Computed values

Formula & Case & Functional & Remark & Result \\
\hline
antipolar orthorhombic (Pbca) Hf$_{0.5}$Zr$_{0.5}$O$_2$ with Si on 3.12% of cation sites and uncompensated O vacancies on 1.56% of O sites & fully relaxed, single Zr$_{16}$Hf$_{15}$SiO$_{63}$ SQS & DFT-r2SCAN & not checked against measurements & computed band gap (counting any defect levels) 1.23 eV \\
HfO$_2$ (polar orthorhombic, No. 29) doped with Gd and Ta on 6.25% and 6.25% of the cation sites respectively & no applied stress, one quasirandom Hf$_{28}$Gd$_2$Ta$_2$O$_{64}$ supercell, lowest-energy route found for polarity inversion of 32 f.u., path unconstrained & HSE06 on r²SCAN+rVV10 geometries & 4f levels left out & computed band gap (at the transition state) 5.28 eV \\
wurtzite AlN co-doped with Li (8.33% of cation sites) and V (8.33% of cation sites) & fully relaxed, single Al$_{40}$Li$_4$V$_4$N$_{48}$ SQS & DFT-PBEsol & the same calculation in HSE06 missed its lab check; only r2SCAN+rVV10 found the lowest electronic state & computed band gap (counting any defect levels) 0.05 eV \\
5-layer stack of BN in Ab Ca Bc Ab Ba stacking & stacking sequence read from the bottom up, capital letters denote anions & r²SCAN+rVV10 & not checked against measurements & computed band gap 4.67 eV \\
polar orthorhombic (Pca21) HfO2 with La on 6.25% of the cation sites and compensating vacancies on 1.56% of the O sites & (111) film at +1% biaxial strain, one quasi-random Hf30La2O63 cell & r²SCAN+rVV10 & not checked against measurements & computed band gap (counting any defect levels) 4.00 eV \\
vacancy-compensated Sr-doped Pca2₁ Hf$_{0.5}$Zr$_{0.5}$O$_2$, Sr on 6.25% of cation sites and vacancies on 3.12% of O sites & (111) layer biaxially strained by -2%, one Hf$_{15}$Zr$_{15}$Sr$_2$O$_{62}$ quasirandom cell, no configurational averaging & HSE06 on r²SCAN+rVV10 geometries & not checked against measurements & computed band gap (counting any defect levels) 5.35 eV \\
Ruddlesden-Popper-type Sr$_2$TiO$_4$ & epitaxial (001) film fully strained on LaNiO$_3$, I4/mmm phase & DD-PBE0 on r²SCAN+rVV10 geometries & not checked against measurements & computed band gap 3.93 eV \\
tetragonal (P42/nmc) Hf0.5Zr0.5O2 with Sr on 3.12% of the cation sites and compensating vacancies on 1.56% of the O sites & clamped to the polar phase's (001) plane at -1% biaxial strain, in its own lowest orientation, one quasi-random Zr16Hf15SrO63 cell & r²SCAN+rVV10 & not checked against measurements & computed band gap (counting any defect levels) 4.52 eV \\
vacancy-compensated Mg-doped Pca2₁ Hf$_{0.5}$Zr$_{0.5}$O$_2$, Mg on 3.12% of cation sites and vacancies on 1.56% of O sites & (001) film, -1% biaxial strain, one Zr$_{16}$Hf$_{15}$MgO$_{63}$ SQS, lowest-barrier unconstrained switching path found, 32 f.u. & HSE06 on r²SCAN+rVV10 geometries & - & computed band gap (at the transition state) 5.38 eV \\
wurtzite-structure GaN with 18.8% cation-site occupancy by zirconium and 6.25% charge-compensating metal-site vacancies & stress-free, single Ga$_{36}$Zr$_9$N$_{48}$ special quasirandom structure, collective polarization reversal through the hexagonal-BN-like intermediate & HSE06 on r²SCAN+rVV10 geometries & includes an atom's hop to another site & computed band gap (at the transition state) 2.59 eV \\
1L H-WSTe (S-W-Te, S side down) on 1L WSe$_2$ in the AbA CaC configuration & sites labeled bottom to top, uppercase for anions and lowercase for cations, strained to the same lattice parameter & rev-vdW-DF2 & not checked against measurements & computed band gap 0.54 eV \\
planar-constrained hexagonal h-Ga$_{0.75}$Sc$_{0.25}$N with 4.17% of the cations replaced by Y & fully relaxed, single Ga$_{34}$Sc$_{12}$Y$_2$N$_{48}$ SQS & HSE06 on r²SCAN+rVV10 geometries & this method missed its lab check & computed band gap (counting any defect levels) 2.63 eV \\